Calculated properties

## La-Ag-Pb compound LaAgPb (space group #186)
r2SCAN results
remark: metallic, and in good metals electrons carry most of the heat
bulk-to-shear modulus ratio: 1.82
speed of sound (longitudinal): 3.46 km/s
speed of sound (transverse waves): 1.95 km/s
Debye-averaged speed of sound: 2.17 km/s
TD: 213 K
glass limit of κ_lat: 0.45 W/mK

## Tl2S5 (space group P212121)
r2SCAN+rVV10 results
average Bader volume of Tl: 28.9 Å³
average Bader volume of S: 24.4 Å³